* amorphous In-Ga oxide (In:Ga = 1:1), Ga atom (with a share of the trapped electrons; neighbours O at 1.87, 1.95 and 1.96 Å; nearest metal In at 3.06 Å; 1.57 Å from the defect) at an O vacancy (charge 0; the missing O was bonded to 3 In and 1 Ga; nearest metals Ga at 1.6 Å, In at 2.1 Å, In at 2.3 Å, In at 2.6 Å and In at 3.2 Å): r2SCAN (remark: a learned potential made the glass) gain of s electrons in the atom's sphere (relative to the same atom without the defect) 0.10
* am-InGaZnO₄, In atom (with a share of the trapped electrons; neighbours O at 2.16, 2.17, 2.22, 2.26 and 2.30 Å; nearest metal In at 3.03 Å; 1.9 Å from the defect) at an O vacancy with one H 2.4 Å away (charge -1; as H on metal; the missing O was bonded to 3 In and 1 Ga; the metals nearest to the vacant site are Ga at 1.4 Å, In at 1.9 Å, In at 2.1 Å, In at 2.5 Å and Ga at 3.4 Å): r2SCAN (remark: a learned potential made the glass; it may ionize in a larger cell; metals trap two of the electrons, and in HSE06 such forms are almost never as stable as charge +1) gain of s electrons in the atom's sphere (relative to the same atom without the defect) 0.07
* amorphous ternary oxide containing gallium and zinc in a mole ratio of 1 to 5, Ga atom (with a share of the trapped electrons; neighbours O at 1.83, 1.85 and 1.99 Å; nearest metal Ga at 2.42 Å; 1.27 Å from the defect) at an O vacancy (charge 0; the missing O was bonded to 2 Ga and 1 Zn; nearest metals Ga at 1.3 Å, Ga at 1.5 Å, Zn at 2.6 Å, Zn at 3.1 Å and Zn at 3.1 Å): r2SCAN (remark: a learned potential made the glass) gain of s electrons in the atom's sphere (relative to the same atom without the defect) 0.10
* amorphous ternary oxide containing gallium and zinc in a mole ratio of 1 to 1, Ga atom (with a share of the trapped electrons; neighbours O at 1.87, 1.88 and 1.95 Å; nearest metal Zn at 2.39 Å; 1.68 Å from the defect) at an O vacancy (charge 0; the missing O was bonded to 2 Ga and 1 Zn; nearest metals Ga at 1.7 Å, Zn at 1.9 Å, Ga at 2.9 Å, Ga at 3.0 Å and Ga at 3.6 Å): r2SCAN (remark: a learned potential made the glass; includes a lasting rearrangement of the glass) gain of s electrons in the atom's sphere (relative to the same atom without the defect) 0.09
* amorphous oxide with a metal composition of In:Ga:Zn = 10:1:1, In atom (with a share of the trapped electrons; neighbours O at 2.15, 2.16, 2.26 and 2.28 Å; nearest metal In at 3.10 Å; 4.09 Å from the defect) at interstitial H (charge -1; as a hydroxyl; nearest metals In at 2.7 Å, In at 2.8 Å, Zn at 2.9 Å, In at 3.2 Å and In at 3.3 Å): r2SCAN (remark: a learned potential made the glass; it may ionize in a larger cell; metals trap two of the electrons, and in HSE06 such forms are almost never as stable as charge +1) gain of s electrons in the atom's sphere (relative to the same atom without the defect) 0.10
* amorphous ternary oxide containing gallium and zinc in a mole ratio of 5 to 1, Ga atom (with a share of the trapped electrons; neighbours O at 1.87, 1.99 and 2.01 Å; nearest metal Ga at 2.53 Å; 1.18 Å from the defect) at an O vacancy with one H 2.0 Å away (charge -1; as H on metal; the missing O was bonded to 3 Ga; the metals nearest to the vacant site are Ga at 1.2 Å, Ga at 1.5 Å, Ga at 2.9 Å, Ga at 3.3 Å and Ga at 3.5 Å): r2SCAN (remark: a learned potential made the glass; metals trap two of the electrons; includes a lasting rearrangement of the glass) gain of s electrons in the atom's sphere (relative to the same atom without the defect) 0.11
* amorphous ternary oxide containing gallium and zinc in a mole ratio of 1 to 2, Ga atom (with a share of the trapped electrons; neighbours O at 1.86, 1.87 and 1.99 Å; nearest metal Zn at 2.44 Å; 2.39 Å from the defect) at interstitial H (charge -1; as a hydroxyl; nearest metals Ga at 2.4 Å, Zn at 2.5 Å, Zn at 2.5 Å, Zn at 2.7 Å and Zn at 2.7 Å): r2SCAN (remark: a learned potential made the glass; metals trap two of the electrons, and in HSE06 such forms are almost never as stable as charge +1; includes a lasting rearrangement of the glass) gain of s electrons in the atom's sphere (relative to the same atom without the defect) 0.11
* amorphous ternary oxide containing indium and gallium in a mole ratio of 1 to 2, In atom (with a share of the trapped electrons; neighbours O at 2.09, 2.18, 2.19 and 2.33 Å; nearest metal Ga at 2.96 Å; 1.95 Å from the defect) at an O vacancy (charge 0; the missing O was bonded to 3 In and 1 Ga; nearest metals Ga at 1.8 Å, In at 2.0 Å, In at 2.0 Å, In at 2.8 Å and In at 3.6 Å): r2SCAN (remark: a learned potential made the glass) gain of s electrons in the atom's sphere (relative to the same atom without the defect) 0.08
* amorphous ternary oxide containing gallium and zinc in a mole ratio of 2 to 1, Ga atom (with a share of the trapped electrons; neighbours O at 1.91, 1.91, 2.04 and 2.28 Å; nearest metal Ga at 2.46 Å; 4.2 Å from the defect) at interstitial H (charge -1; as a hydroxyl; nearest metals Zn at 2.4 Å, Ga at 2.4 Å, Ga at 2.4 Å, Zn at 2.5 Å and Ga at 2.6 Å): r2SCAN (remark: a learned potential made the glass; metals trap two of the electrons; includes a lasting rearrangement of the glass) gain of s electrons in the atom's sphere (relative to the same atom without the defect) 0.05